DFT results

C2H2N2O in Pnma, at 1 GPa
functional: r2SCAN+D3(BJ)
remark: doubtful: it relaxed to a cell whose proportions differ from the given one's by over 8%
calculated smallest direct gap: 4.216 eV

trigonal Mo₄SeTe₇ in P3m1
functional: HSE06 hybrid DFT
calculated smallest direct gap: 0.880 eV

monoclinic AlNF in C2/m
functional: HSE06 hybrid DFT
calculated smallest direct gap: 1.624 eV
hole mass (harmonic mean over directions): 0.528 m_e

RhSnTe in P21/c, +3% biaxial strain in the (010) plane
functional: r2SCANh
calculated smallest direct gap: 0.849 eV